Computed values

compound & space group & functional & net magnetic moment [μB/atom] \\
\hline
BiSiS3 & R-3 & r2SCAN+rVV10 & 0.0 \\
Nb4 S9 Ti1 & P6$_3$/mmc & DFT (LDA) & 0.0 \\